Compound, Symmetry, Case, Method, Remark, Result
β-MoB2, R-3m, dilute Cu solute, r2SCAN, it replaces Mo, heat of solution ΔH_sol at the solubility limit 1.11 eV; volume change ΔV -0.7 Å³ per solute atom
orthorhombic Al4 Co1 La1(100) surface, "Pmma, #51", "top layer a half-occupied layer of Al, then LaCoAl", r2SCAN, -, work function φ 3.87 eV
monoclinic Bi2 O2 Se3 Sr2(001) surface, "C2/m, #12", "top layer a half-occupied layer of Se, then Bi", r2SCAN, -, outward displacement of the outermost Se atoms relative to the slab centre -0.03 angstrom
β-TeO₂, "Pbca, #61", "N-on-O substitution (NO), 8c lattice site at (0.14, 0.17, 0.97) in reduced coordinates", HSE06, -, (+/0) level relative to the valence band maximum 0.95 eV; (+/0) level's depth below the conduction band minimum 2.34 eV; (0/-) level relative to the valence band maximum 0.98 eV; (0/-) level's depth below the conduction band minimum 2.31 eV
orthorhombic Ca2 Sr1 Te3, "Immm, #71", H in an interstitial position (Hᵢ), HSE06, -, (+/-) level relative to the valence band maximum 1.10 eV; (+/-) level's depth below the conduction band minimum 1.22 eV
rhombohedral Cl6 Cu2 Tc1, "R3̄, #148", -, r²SCAN+rVV10, -, E_above_hull 0.0 meV per atom; cohesion energy 3.42 eV per atom; density 3.82 g/cm3
monoclinic I6 Sn2 V1, "C2/m, #12", -, r²SCAN+U+rVV10, -, shortest distance between atoms in adjacent layers 4.13 angstrom
Cu2O3, Fdd2, interstitial Cu, r²SCAN with HSE06 band edges, further charges may be stable, N_unpaired (q = +3) 0.00; N_unpaired (q = +2) 1
trigonal Mg2 Na14 Te9, "P3̄, #147", native Te interstitial (Teᵢ), HSE06, -, (2+/0) level relative to the valence band maximum 0.61 eV; (2+/0) level's depth below the conduction band minimum 2.42 eV; (0/-) level relative to the valence band maximum 2.21 eV; (0/-) level's depth below the conduction band minimum 0.82 eV; (-/2-) level relative to the valence band maximum 2.41 eV; (-/2-) level's depth below the conduction band minimum 0.61 eV
rhombohedral Al6 Au1 Dy2 Si4(101̄1) surface, "R3̄m, #166", "top layer Dy, then Al", r2SCAN, -, work function φ 3.72 eV
hexagonal Cu1 Sr1(0001) surface, "P6₃/mmc, #194", "top layer Sr, then 2 Cu", r²SCAN+rVV10, -, specific surface energy 0.39 J/m2
zinc-blende GaP, "F4̄3m, #216", vacancy-H pair (v_{P}–Hᵢ), HSE06, v_P–H_i can rearrange into a lower defect; shallow levels aren't counted, highest stable charge state 2 e
MgTe₁₋ₓSeₓ (x = 0.111), "F4̄3m, #216", random alloy, r²SCAN+rVV10, -, mean atomic volume 32.5 Å³ per atom
Zn₂SiO₄-III, -, Zn vacancy defect (VZn), r²SCAN with HSE06 band edges, -, emission FWHM at 300 K for electron capture in charge state -1 0.74 eV
Tm(OH)2Cl, P21/m, "(10-1) surface, ending in Cl (out of OCl) over Tm, O (out of OCl) and H, from the bulk band edges", r²SCAN+rVV10, 4f levels left out, electron affinity 3.60 eV
B1 MgSe, -, "N-on-Se substitution (NSe), in the growth limit that most favours this defect", r²SCAN with HSE06 band edges, further charges may be stable, formation energy (E_F = E_g/2) 1.56 eV